DFT results

crystal & space group & system & method & remark & γ_surf [J/m2] \\
\hline
Ba₂HfO₄ & I4/mmm & (0 0 1) surface, 20.4 Å thick & PW91 & doubtful: it includes the strain energy of another functional's geometry & 0.5 \\
Sc₂GaN₃ & I4/mmm & (0 0 1) surface, 13.2 Å thick & DFT (PBEsol) & - & 1.1 \\
IrPtSi₂ & P2₁/m & (0 1 0) surface, 3.6 Å thick & DFT (PBEsol) & - & 1.7 \\
CuZr2 & I4/mmm & (001) surface, 5.5 Å film & SevenNet-0 (machine-learned potential) & - & 1.8 \\
Ni₂GaSb & Pmn2₁ & (1 0 0) surface, 3.7 Å thick & DFT (PBEsol) & - & 1.2 \\
AlH3 & Pnnm & (100) surface, 8.1 Å film & r2SCAN meta-GGA & doubtful: it includes the strain energy of another functional's geometry & 0.8 \\
HfGa & P6̄m2 & (112̄0) surface, 9.4 Å thick & DFT (PBEsol) & doubtful: it includes the strain energy of another functional's geometry & 1.5 \\
wurtzite aluminum nitride & P6₃mc & (101̄0) surface, 5.4 Å thick & DFT (PBE) & doubtful: it includes the strain energy of another functional's geometry & 2.0 \\
TiIrSi₂ & P2₁/m & (0 1 0) surface, 6.0 Å thick & r2SCAN meta-GGA & doubtful: it includes the strain energy of another functional's geometry & 1.5 \\
Hf₂Ti₂C₃N & R3̄m & (112̄0) surface, 4.7 Å thick & DFT-LDA & doubtful: it includes the strain energy of another functional's geometry & 4.0 \\
CdZn₃O₄ & P3m1 & (112̄0) surface, 5.0 Å thick & MACE-MPA-0 (machine-learned potential) & - & 0.8 \\
PdAuSn₈ & C222 & (0 1 0) surface, 11.7 Å thick & DFT (PBE) & - & 0.3 \\
CdHgSeTe & P3m1 & (11-20) surface, 4.4 Å film & PET-OMat-S (machine-learned potential) & - & 0.1 \\
CoPd & P6̄m2 & (112̄0) surface, 9.3 Å thick & DFT (PBE) & doubtful: it includes the strain energy of another functional's geometry & 1.9 \\
hexagonal close-packed rhodium & - & (0001) surface, 8.8 Å thick & DFT (PBE) & - & 2.0 \\
LiAg₂Br₃ & Cmmm & (1 0 0) surface, 8.4 Å thick & PET-OMat-S (machine-learned potential) & - & 0.1 \\